Calculated properties

* Zn2MgS3 (R3m), Ga(Zn) center (site 1 of 2), 1 in 8: GGA-PBEsol length of lattice vector a 3.883 Å, lattice parameter c 28.45 Å, average bond length at the dopant site (4 nearest neighbors) 2.444 Å, lattice volume change on a per-atom basis 1.989 %
* ScAlN2, (110) film, about 8 Å thick ({100} on the underlying cubic axes), with Ga for the outermost Sc: HSEsol theoretical direct gap E_g,dir 2.488 eV
* In2Sc3N5 (C2/m): r²SCAN (remark: doubtful: it includes the strain energy of another functional's geometry) heat of formation -1.25 eV per atom
* TiZrO4 (C2): GGA-PBEsol length of lattice vector a 5.511 Å, b 5.518 Å, lattice parameter c 5.715 Å, D_calc 4.402 g/cm3, ⟨d_NN⟩ 1.938 Å, interaxial angle β in the conventional cell 118.2 ° [experiment: TiZrO4 (orthorhombic, Pbcn): density 5.15 g/cm³ (theoretical density from unit cell)]
* GaInAl2Te2Se2 (C2): GGA-PBEsol mean atomic volume 25.8 Å^3/atom
* CSi3 (P3m1), neutral C(Si) center (next to 1 C), 36-atom cell: GGA-PBEsol maximum displacement of a host atom from its unrelaxed position 0.359 Å
* GeSc2Se3S (Imm2): GGA-PBE electron effective mass m* 0.46 mₑ
* Hf2TiN3 (I4/mmm), (001) surface, 13.5 Å film: GGA-PBEsol theoretical E_g 0.00 eV